Simulation summary

[AFQMC on cohesion (against r2SCAN)] BeB2O4 [Pc]: correction by AFQMC to the cohesive energy = -0.07 eV per atom
[AFQMC on cohesion (against r2SCAN)] alpha-Ga2O3 [R-3c]: correction by AFQMC to the cohesive energy = 0.04 eV per atom
[AFQMC on cohesion (against r2SCAN+rVV10)] Y2SnSe4 [C2/m]: correction by AFQMC to the cohesive energy = -0.05 eV per atom
[AFQMC on cohesion (against r2SCAN)] orthorhombic MgSnN2: correction by AFQMC to the cohesive energy = 0.06 eV per atom
[AFQMC on cohesion (against r2SCAN+rVV10)] AgBr [P-421m]: correction by AFQMC to the cohesive energy = -0.11 eV per atom
[AFQMC on cohesion (against r2SCAN)] SrMg2Sb2 [P-3m1]: correction by AFQMC to the cohesive energy = 0.03 eV per atom
[AFQMC on cohesion (against r2SCAN)] GeSiO4 [I-4]: correction by AFQMC to the cohesive energy = 0.03 eV per atom
[AFQMC on cohesion (against r2SCAN)] Be3WMo2N6 [P3m1]: correction by AFQMC to the cohesive energy = 0.17 eV per atom
[AFQMC on cohesion (against r2SCAN)] Sc2O3 [R-3c]: correction by AFQMC to the cohesive energy = -0.06 eV per atom
[AFQMC on cohesion (against r2SCAN)] BeCN2 [Cc]: correction by AFQMC to the cohesive energy = -0.10 eV per atom
[AFQMC on cohesion (against r2SCAN)] CaYAlO4 [I4mm]: correction by AFQMC to the cohesive energy = -0.04 eV per atom
[AFQMC on cohesion (against r2SCAN)] Mg3Be4CO2N2 [R-3m]: correction by AFQMC to the cohesive energy = -0.12 eV per atom
[AFQMC on cohesion (against r2SCAN)] ZnSnN2 [Pmc21]: correction by AFQMC to the cohesive energy = 0.08 eV per atom
[AFQMC on cohesion (against r2SCAN)] ScBeAlC2 [P3m1]: correction by AFQMC to the cohesive energy = -0.12 eV per atom
[AFQMC on cohesion (against r2SCAN)] CuGaAlPN4 [I-4]: correction by AFQMC to the cohesive energy = 0.03 eV per atom
[AFQMC on cohesion (against r2SCAN)] Cs4(OH)I3 [P4mm]: correction by AFQMC to the cohesive energy = 0.09 eV per atom
[AFQMC on cohesion (against r2SCAN)] LiSiBO4 [I-4]: correction by AFQMC to the cohesive energy = 0.01 eV per atom
[AFQMC on cohesion (against r2SCAN)] ScAlO3 [Cmcm]: correction by AFQMC to the cohesive energy = -0.05 eV per atom
[AFQMC on cohesion (against r2SCAN)] B5C2 [P21/c]: correction by AFQMC to the cohesive energy = -0.16 eV per atom
[AFQMC on cohesion (against r2SCAN)] ZnZrN2 [P63mc]: correction by AFQMC to the cohesive energy = 0.12 eV per atom
[AFQMC on cohesion (against r2SCAN)] Rb2BaTe2O8 [R-3m]: correction by AFQMC to the cohesive energy = -0.02 eV per atom
[AFQMC on cohesion (against r2SCAN)] GaAsSe [Pm]: correction by AFQMC to the cohesive energy = 0.07 eV per atom
[AFQMC on cohesion (against r2SCAN+rVV10)] Be2SiSe4 [I-4]: correction by AFQMC to the cohesive energy = -0.10 eV per atom
[AFQMC on cohesion (against r2SCAN)] LiNbO3-type ZnGeO3 [R3c]: correction by AFQMC to the cohesive energy = 0.01 eV per atom
[AFQMC on cohesion (against r2SCAN)] Sr4CaO5 [I4/m]: correction by AFQMC to the cohesive energy = -0.09 eV per atom
[AFQMC on cohesion (against r2SCAN)] 3C-SiC: correction by AFQMC to the cohesive energy = 0.03 eV per atom
[AFQMC on cohesion (against r2SCAN+rVV10)] 2H-WSeS: correction by AFQMC to the cohesive energy = 0.15 eV per atom
[AFQMC on cohesion (against r2SCAN)] SrSiO3 [Pm-3m]: correction by AFQMC to the cohesive energy = -0.02 eV per atom
[AFQMC on cohesion (against r2SCAN)] MgMoO4 [F-43m]: correction by AFQMC to the cohesive energy = -0.07 eV per atom
[AFQMC on cohesion (against r2SCAN)] Cu2SiS3 [Imm2]: correction by AFQMC to the cohesive energy = 0.01 eV per atom